Simulation summary

Compound & Space group & Functional & Bulk modulus B [GPa] & experiment \\
\hline
Al1 Fe4 Ge1 O8 & P2$_{1}$3, no. 198 & r²SCAN & 200 & - \\
RaOs2O6 & P-31m & r²SCAN & 99 & - \\
LaThCo2Ni8 & P6/mmm & PBEsol & 165 & - \\
inverse spinel nickel manganite & P4$_{1}$22, no. 91 & r²SCAN+U & 179 & NiMn2O4 (Fd-3m): bulk modulus = 206 GPa \\